tetragonal P4mm PbZr0.5Ti0.5O3(001) ferroelectric capacitor with Au(001) electrodes under short-circuit boundary conditions, 16 cation planes thick, ending in (Zr,Ti)O2 below and PbO above, ordered alloy, fcc Au strained to fit the film, abrupt single-domain model, polarized toward the top interface by PBEsol on r2SCAN+rVV10 geometries (remark: not checked against measurements; sensitive to the k-mesh) -> through-thickness electric field in the film (positive along P, negative against it) -3.1 MV/cm
bare tetragonal SrTiO3(001), SrO-ended, after 0.8 O per nm² were each replaced by 2 Br, removal of one surface atom as SrBr2(g), in-plane supercell area: 1.21 nm2 by HSE06//r2SCAN+rVV10 (remark: not checked against measurements; an upper bound) -> energy of removal at the most favourable site found, using surface ligands where any are needed 5.20 eV